DFT results

| Formula | Space group | System | Method | Result |
|---|---|---|---|---|
| Sc₃₀Ti₆N₃₇ | P1, triclinic | no spin | r²SCAN | volume per atom 11.0 Å³/atom |
| Cu₂₁Ag₁₉ | P1, triclinic | - | r²SCAN | enthalpy of formation 0.12 eV per atom |
| ZrTi7O16 | P1 | (001) surface | r²SCAN | γ_surf 1.16 J/m² |
| Ce₂NBr | P6₃/mmc, hexagonal | - | r²SCAN | largest local moment 0.90 μB; saturation magnetic polarisation Js 0.00 T; modulus of the electron spin polarization P(EF) 0.00 %; energy of the lowest non-ferromagnetic order relative to the ferromagnetic state -11 meV per magnetic atom |